Simulation summary

According to LAK on r2SCAN geometries, an O atom (bonded to 2 In and 2 Ga; 3.40 Å from the defect) at interstitial H (charge +1; as a hydroxyl; nearest metals In at 2.7 Å, Ga at 2.7 Å, In at 2.7 Å, In at 2.8 Å and In at 2.9 Å) in amorphous InGaZnO_x (In/Ga/Zn molar ratio 4/1/1) (remark: such values missed their lab check; a learned potential made the glass) has a ¹⁷O C_Q of 2.65 MHz.
At the HSE06 on r2SCAN geometries level, an O atom (bonded to 2 Ga and 1 Zn; to 1 In and 2 Ga without the defect; 3.38 Å from the defect) at an O vacancy (charge 0; the missing O was bonded to 1 In and 2 Zn; nearest metals In at 2.0 Å, Zn at 2.2 Å, Zn at 2.6 Å, Ga at 3.1 Å and Ga at 3.3 Å) in InGaZnO4 in a low-density amorphous state at 4.75 g/cm³ (remark: such values missed their lab check; a learned potential made the glass; includes a lasting rearrangement of the glass; the sign means little, as η is near 1) shows a ¹⁷O C_Q of 4.37 MHz.
According to DFT-r2SCAN, an O atom (neighbours Ga at 1.85 Å (which has 4 O), Zn at 1.90 Å (4 O), Zn at 1.92 Å (4 O), In at 2.63 Å (4 O); 3.37 Å from the defect) at an O vacancy holding one H (charge -1; as H on metal; the missing O was bonded to 2 In and 1 Ga; nearest metals In at 1.4 Å, In at 1.8 Å, Ga at 2.3 Å, Zn at 3.4 Å and Zn at 3.4 Å) in amorphous InGaZnO_x (In/Ga/Zn molar ratio 1/3/2) (remark: such values missed their lab check; a learned potential made the glass; metals trap two of the electrons, and in HSE06 such forms are almost never as stable as charge +1) has a ¹⁷O C_Q of 3.84 MHz and an EFG asymmetry parameter η of 0.64.
At the HSE06 on r2SCAN geometries level, an O atom (bonded to 1 In and 2 Zn; 3.00 Å from the defect) at interstitial H (charge -1; as H on metal; nearest metals Ga at 1.6 Å, Zn at 2.1 Å, In at 2.7 Å, Zn at 3.2 Å and Ga at 3.3 Å) in amorphous InGaZnO_x (In/Ga/Zn molar ratio 1/3/6) (remark: such values missed their lab check; a learned potential made the glass; usually not the lowest form at this charge; includes a lasting rearrangement of the glass) shows a ¹⁷O C_Q of 5.52 MHz.